Crystal  Space group  System  Functional  Calculated band gap [eV]
Mg4SSe3  P-6m2  -  HSE06 hybrid DFT  3.17
ordered Mn3Al0.5Ga0.5C  Fm-3m, no. 225  +1.6% uniaxial strain along [111]  optB88-vdW  0.00
CdZnSi  P-6m2, no. 187  -  DFT-LDA  0.00
ordered AlAs0.5Sb0.5  P-4m2, no. 115  -  HSE06 hybrid DFT  1.44